First-principles data

With HSE06, we obtain for an O atom (bonded to 2 Si at 1.73 to 1.77 Å and 1 Al at 1.81 Å; 3.3 Å from the defect's centre; 1.4 Å into the amorphous SiO2 from the interface) at an O vacancy with added H (charge +3; 0.6 Å into the amorphous Al2O3 from the interface) in a stack of amorphous Al2O3 on amorphous SiO2 (remark: one small model of the interface; includes a wider rearrangement of the stack; atoms move off their sites; the passivant doesn't stay bonded at the defect) an intrinsic-atomic-orbital (IAO) charge of O (ground state) of -0.88 e.
Calculations on a C atom (bonded to 3 H and Si; one of 2 alike) of intact adsorbed SiMe2(NMe2)2 on bare Si0.5Ge0.5(100), with buckled dimers (p(2×2)) (coverage 0.82 per nm²) with r²SCAN on r²SCAN+rVV10 geometries (remark: one random arrangement of the alloy; at best metastable, as a reacted form is lower) yield a Bader charge of C (ground state) of -0.82 e, a Bader charge of C (with the core hole, counting its charge) of -1.48 e, an adsorbate's gain of Bader electrons with the core hole (which overstates the charge transfer) of 0.13 and a range of the initial-state C 1s shifts over the like atoms (highest less lowest) of 0.09 eV.
Calculations on the complex formed by Mn incorporated on the Ga sublattice and Li incorporated on the Ga sublattice (MnGa–LiGa) in wurtzite gallium(III) nitride (No. 186) (charge 0, spin 1, about Cs symmetry, nucleus: N with 1 Mn at 1.71 Å, 2 Ga at 2.00 Å and 1 Li at 2.27 Å, 1.71 Å from the atom with the most spin) with r²SCAN on HSE06 geometries (remark: in a test radical the isotropic part was over 25% off the all-electron value) yield an isotropic ¹⁴N hyperfine coupling a of -1.36 MHz and an axial ¹⁴N hyperfine coupling b (A∥ = a + 2b) of -1.79 MHz.
Calculations on Na on Sr's site next to Sc on Ti's site in tetragonal SrTiO3 (I4/mcm) (charge -1, spin 1/2, about C1 symmetry, nucleus: O with 2 Ti at 1.90 to 2.08 Å and 2 Sr at 2.64 to 2.67 Å, 2.6 Å from the atom with the most spin) with PBEsol on HSE06 geometries (remark: this charge is never the stable one; some of the distortion may be the host's own) yield an isotropic ¹⁷O hyperfine coupling a of -8.78 MHz, an axial ¹⁷O hyperfine coupling b (A∥ = a + 2b) of -19.5 MHz, a quadrupole coupling eQVzz/h of ¹⁷O of -2.05 MHz and a net spin on the atom (in its Voronoi cell) of 0.128 electrons.
With rev-vdW-DF2, we obtain for the CH/CoAl(110) adsorption system (Al/Co-terminated, 14.3 Al/nm² preadsorbed) (0.91 nm² cell) (remark: the surface itself rearranges) a shortest bond from adsorbate C to surface Al of 1.98 Å and a C-H bond length within the adsorbate of 1.11 Å.
With HSE06, we obtain for Ag on Ge's site in rutile GeO2 (P42/mnm) (net spin 2 μB at charge -1 and 1 μB at charge -2) (remark: such values missed their lab check) an emission width at 0 K (hole capture at charge -2) of 0.59 eV.
Calculations on C-site N at the (111) ISF in carbon (No. 227) (charge 0, with its carrier, as in a heavily doped crystal) with r2SCAN yield a Bader charge of N (on the site nearest the fault plane) of -1.01 e, a distance from N to its nearest atom (on the site nearest the fault plane) of 1.475 Å, a Bader charge of N (far from the fault) of -1.01 e, a distance from N to its nearest atom (far from the fault) of 1.471 Å and a relaxation volume (far from the fault) of 1.6 Å³.
Calculations on aluminum on Si sites in the tetragonal WSi₂(110) / Ta-terminated WC-type TaN(0001) coincidence interface (one solute atom per 0.71 nm², matched at 4:9 surface cells, rotated by 0.2°, TaN strained by 3.1% and 2.3%) with r2SCAN (remark: this method missed its lab check; an idealized interface, with no sites tried inside the TaN; the host has moments that may be an artifact; the conductor would break within itself first) yield a Rice-Wang change in the work of separation per solute atom (negative if embrittling) (solute on the TaN fracture surface) of 0.96 eV and a change in the work of separation per area (solute on the TaN fracture surface) of 0.22 J/m².
Calculations on an In dangling bond (backed by two P and one O) with added F near the interface of HfO2 on In-terminated InP(001) (1.0 Å into the InP from interface 2, the lower cation-terminated (001) face of InP against HfO2) with r2SCAN (remark: one site in one model; the site was built around H, so may be tight; a lower structure may be missing; not checked against measurements) yield a binding energy (positive if bound) relative to a free F atom (Fermi level at mid-gap of InP) of 4.15 eV and a binding energy (positive if bound) relative to a free F atom (Fermi level at the CBM of InP) of 4.65 eV.
Calculations on Sr incorporated on the B sublattice (SrB) in zinc-blende boron monophosphide with r²SCAN with HSE06 band edges (remark: not converged with the cell's size; this method missed its lab check on levels) yield a zero phonon line (hole capture at charge -1) of 1.17 eV.
With HISS, we obtain for a Si vacancy near the interface of SiO2 on the polar faces of 4H-SiC (0.7 Å into the 4H-SiC from interface 1, the Si face, (0001), of 4H-SiC against SiO2) (remark: one site in one model; the defect moves or rebonds away from this site; includes a wider rearrangement of the stack; the same calculation in HSE06 missed its lab check) a transition level above valence band of 4H-SiC (+2/+1) of 1.38 eV, a transition level above valence band of 4H-SiC (+1/0) of 2.69 eV, a transition level above valence band of 4H-SiC (+1/-2) of 2.60 eV and a transition level above valence band of 4H-SiC (0/-2) of 2.56 eV.
With r2SCAN, we obtain for germanium interstitial in amorphous Zr₂Al₂O₇ (charge +2, Fermi level at mid-gap, mean over cells' lowest sites) (remark: not checked against measurements; a learned potential made the glass) a solution energy (against bulk Ge) of 1.20 eV and a solution energy (against a free Ge atom) of -2.68 eV.
With RPBE on r²SCAN geometries, we obtain for Bi incorporated on the Ru sublattice (BiRu) in ruthenium monoaluminide (No. 221) (remark: not checked against measurements; may not be converged with the cell's size) a solution energy (against bulk Bi and bulk Ru) of 2.72 eV.
With HISS, we obtain for H at an interstitial site (Hᵢ) in rhombohedral lanthanum aluminum oxide (net spin 1 μB at charge 0 and 0 μB at charge -1) (remark: one charge is never the lowest (negative U); such values missed their lab check) a vertical emission energy if radiative (electron capture at charge 0) of 0.13 eV, a vertical photoionization energy (electron release from charge -1) of 3.84 eV, a vertical emission energy if radiative (hole capture at charge -1) of 2.32 eV and a vertical photoionization energy (hole release from charge 0) of 6.03 eV.
With ωB97X-D3(BJ), we obtain for the protolytic elimination of HI from Ti(OH)₃I + H₂O to form Ti(OH)₄ in the gas phase a Ti-O distance (new bond in the first product) of 1.80 Å, a Ti-O Mayer bond order (new bond in the first product) of 1.05, a Hirshfeld charge on the Ti in the first product of 0.70 e, a H-I distance (new bond in the second product) of 1.61 Å and a H-I Mayer bond order (new bond in the second product) of 0.99.
Calculations on [Ni(CH₂N₅)₂(OH)(H₂O)₃]- in aqueous media (octahedral, triplet, ligand bound by 2 ring N; ligand, in any protonation state: 5-aminotetrazolate) with B3LYP-D4/C-PCM with no outer waters (remark: a species may have a lower form) yield a O-H bond length of the most positive H of 0.970 Å, a zero-point energy of 510.0 kJ/mol and a coordination number of Ni of 6.
With r²SCAN+rVV10, we obtain for a single S atom adsorbed on monolayer WS₂ a distance to the nearest S atom (at the easiest hop's saddle) of 2.87 Å, a height above the clean surface's outermost atom (at the easiest hop's saddle) of 2.41 Å, a Bader charge (at the easiest hop's saddle) of -0.12 e and a magnitude of its Hirshfeld spin moment (at the easiest hop's saddle) of 1.63 μB.
Calculations on Zr diffusion via vacancies in molybdenum mononitride (No. 62) (on Mo's site, paired with a vacancy of Mo, axes b < c < a) with r2SCAN (remark: a structure wasn't relaxed in its final electronic state) yield a Bader charge of Zr (in the lowest state) of 2.13 e, a magnetic moment of Zr (in the lowest state) of 0 μB, a relaxation volume (in the lowest state) of -0.8 Å³, a shortest Zr-N distance (in the lowest state) of 2.16 Å and a shortest Zr-Mo distance (in the lowest state) of 2.78 Å.
Calculations on the aqueous cleavage of the Si-H bond of Si(OH)-H on an edge of a ten-atom cage cut from silicon and capped with H, as on a (100) face (a cluster model of silicon) by water (helped by NH3) (3 further explicit waters, etchant at 1 mol/L, associative path) with ωB97M-V/C-PCM//B3LYP-D4 (remark: this method missed its lab check; the change with temperature is unreliable; rough, as its top isn't a saddle) yield a log10 of the Eyring rate per bond in s⁻¹ (80 °C, 1 mol/L of etchant) of -0.8.
Calculations on a short-circuited TiN(111)/Hf₀.₅Zr₀.₅O₂(001)/TiN(111) capacitor with a polar Pca2_1 film and Ti-terminated electrodes (8 cation planes thick, ordered alloy, rock-salt TiN strained to fit the film, abrupt single-domain model, polarization counted from cubic fluorite, polarized from bottom to top, with one O vacancy between cation planes 2 and 3 from the bottom, on a site that is threefold in the bulk, one per 79 Å², neutral cell) with PBEsol on r²SCAN+rVV10 geometries (remark: not checked against measurements; the film became distorted at an interface) yield a vacancy formation energy (relative to O2 at 0 K, uncorrected) of 6.30 eV.
Calculations on the recoil ejection of Si(NH2) from the surface of rearranged form of α-cristobalite SiO2(101) with NH2 (kick along the outward normal to the group Si(NH2) as a whole, which has 3 Si-O bonds to the surface and whose Si lies 2.35 Å below the highest atom, 1.63 nm² cell at 0 K, one trajectory after a recoil of 25.7 eV) with r²SCAN molecular dynamics yield a kinetic energy of the Si(NH2) along the normal (at 54.18 fs) of 4.25 eV and a kinetic energy of the Si(NH2) along the normal (at 66.18 fs) of 3.83 eV.
Calculations on a 3-atom niobium cluster supported on monolayer SnS₂ in the 1T phase (lowest form found, including any reaction with the surface) with r²SCAN+rVV10 (remark: it reacts with the surface, and a lower structure may well be missing) yield a shortest Nb-Nb distance within the cluster of 3.13 Å, a shortest distance to a surface S atom of 2.28 Å, a net Bader charge on the cluster of 5.21 e, a net Hirshfeld spin moment on the cluster of 0.7 μB and an adhesion energy against the free cluster frozen in this shape (positive if bound) of 17.36 eV.
Calculations on the complex formed by Te at a substitutional site and Ga at a substitutional site (TeSi–GaSi) in diamond cubic elemental silicon (charge 0, spin 1/2, about C3v symmetry, nucleus: Si with 4 Si at 2.36 Å, 4.48 Å from the atom with the most spin, mean of 3 alike, the lower in isotropic coupling's size of 2 such) with HSE06 (remark: the cell is far too small for this state; sensitive to the k-mesh) yield a net spin on the atom (in its Voronoi cell) of 0.002 electrons and a net s spin on the atom (in its PAW sphere) of 0.001 electrons.
Calculations on a Zn atom (with a share of the trapped electrons; neighbours O at 2.02, 2.06 and 2.10 Å; nearest metal Ga at 2.44 Å; 3.83 Å from the defect) at interstitial H (charge -1; as a hydroxyl; nearest metals Ga at 2.3 Å, Ga at 2.5 Å, Ga at 2.5 Å, Zn at 3.0 Å and Zn at 3.5 Å) in amorphous GaZnO_x (Ga/Zn = 1/2) with r²SCAN ΔSCF (remark: not checked against measurements; a learned potential made the glass; metals trap two of the electrons, and in HSE06 such forms are almost never as stable as charge +1; without the cell's charged background, about 0.2 eV higher per unit of positive charge) yield a core-level Zn 2p binding-energy shift (relative to its element's mean in the defect-free film) of -0.32 eV.